According to TASK on r²SCAN geometries, Y-doped GaAs (F-43m, 3.4×10²⁰ cm⁻³, 1.56% of Ga sites substituted) (neutral dopants arranged periodically, fixed undoped r2SCAN cell, without spin-orbit interaction) (remark: not checked against measurements) has an avg. energy of the Y d level in the CB (vs. VBM) of 2.79 eV, an onset of the Y d band within the conduction band, measured from the valence band top of 2.73 eV, an upper edge of the yttrium d resonance in the conduction band with respect to the valence-band maximum of 2.86 eV, an occupied fraction of the conduction-band yttrium d level of 0.0 % and a proportion of the yttrium d level in the conduction band residing on yttrium of 31 %.